Calculated properties

PBE run on lithium thallium bismuth selenide LiTl2Bi3Se6 [C2/m], -1.5% (010) biaxial strain finished: longest distance from Tl to its first shell of neighbours = 3.213 Å, strain normal to the (010) plane = 0.965 %